First-principles data

Calculations on Sn_Zn at a perfect a-type screw dislocation in the basal plane in ZnO (zinc oxide) in P6_3mc (Burgers vector 1/3⟨11-20⟩, line along ⟨11-20⟩, core structure: shuffle set, in the middle of a six-membered ring, one defect per 12.9 Å of line) with HSE06 on r2SCAN geometries (remark: the same calculation in r2SCAN missed its lab check in Si; the core shifts or is rebuilt, so it depends on the defects' spacing) yield a binding energy to the dislocation in charge state +2 (positive = attractive) of 0.45 eV. Calculations on an O atom (bonded to 2 In and 1 Ga; 2.62 Å from the defect) at interstitial H (charge -1; as H on metal; nearest metals In at 1.8 Å, In at 2.0 Å, Ga at 3.1 Å, Ga at 3.5 Å and Ga at 3.7 Å) in amorphous indium gallium oxide with an atomic In:Ga ratio of 1:1 with r2SCAN (remark: not checked against measurements; a learned potential made the glass; usually not the lowest form at this charge; without the cell's charged background, about 0.2 eV higher per unit of positive charge; with the core hole its sign may differ) yield an initial-state contribution to the O 1s binding energy shift from the average over O atoms in the defect-free film of -0.47 eV and an initial-state O 1s core-level binding energy shift relative to the same atom in the defect-free structure of -0.34 eV. Calculations on vacancy-mediated migration of beryllium in Rh (rhodium) in Fm-3m (on Rh's site, paired with a vacancy of Rh) with r2SCAN yield a Bader charge of Be in the lowest-energy configuration of 1.49 e, a Be magnetic moment in the lowest-energy configuration of 0 μB, a defect-induced volume change upon relaxation, lowest-energy state of -8.5 Å³ and a shortest Be-Rh distance in the lowest-energy state of 2.63 Å. With BEEF-vdW on rev-vdW-DF2 geometries, we obtain for an ordered monolayer of the thiol C6HF5S (R-SH → RS* + ½ H2, R = pentafluorophenyl) on bare (110)-oriented molybdenum surface (4.09 molecules per nm², 2 per cell) (remark: this kind of calculation missed its lab check; such changes were mostly too negative) a work function change upon coating of 0.42 eV.